Simulation summary

AlSiCN (P3m1) (-1.5% biaxial strain in the (11-20) plane) was studied in GGA-PBEsol, where its lowest optical-branch frequency at the BZ center (negative for an imaginary mode) equals 240.5 1/cm, its orientation-averaged phonon thermal conductivity at 300 K equals 320.0 W/m·K, its lattice thermal conductivity κ_⊥ (normal to c) at 300 K equals 359.6 W/m·K, its lattice thermal conductivity parallel to c (300 K) equals 241.0 W/m·K and its directionally averaged lattice thermal conductivity at 300 K without isotope scattering equals 331.1 W/m·K.